{"formula": "the first transition state in the aqueous cleavage of the Zr-O bond of Zr(OH)3-OZr(OH)3 (a cluster model of ZrO2) by HF2⁻", "case": "4 further explicit waters, etchant at 1 mol/L, a path on which the metal first binds the new group; at this point: Zr-F forms", "xc": "ωB97M-V/SMD//B3LYP-D4", "Zr-O WBO (bond to leaving group)": 0.47, "net atomic charge of the zirconium centre from intrinsic atomic orbitals [e]": 1.73, "IAO partial charge of the leaving oxygen atom [e]": -0.83, "forming-bond Zr–F Wiberg index": 0.16}
{"formula": "the transition state in the aqueous cleavage of the Zr-O bond of Zr(OH)3-OZr(OH)3 (a cluster model of ZrO2) by acid hydrolysis with H3O⁺", "case": "4 further explicit waters, etchant at 1 mol/L, hydrolysis; at this point: Zr-O breaks", "xc": "ωB97M-V/SMD//B3LYP-D4", "Zr-O WBO (bond to leaving group)": 0.06, "net atomic charge of the zirconium centre from intrinsic atomic orbitals [e]": 1.80, "IAO partial charge of the leaving oxygen atom [e]": -0.80}